Simulation summary

Within r2SCAN meta-GGA, orthorhombic Al8Ir3TiTh2 (Cmcm, orthorhombic) is found to have a calculated density of 8.86 g/cm3, an energy relative to the most stable decomposition products of 62 meV per atom, a cohesive energy of 5.58 eV atom⁻¹ and a DOS at E_F of 0.11 per eV per atom. orthorhombic CdSiP2 (Pna2_1, orthorhombic) was studied in r2SCAN+rVV10, where its calculated density equals 3.98 g/cm3, its energy relative to the most stable decomposition products equals -81 meV per atom and its cohesive energy equals 3.59 eV atom⁻¹. In experiments on CdSiP2 (chalcopyrite, I-42d), the density is 4 g/cm³.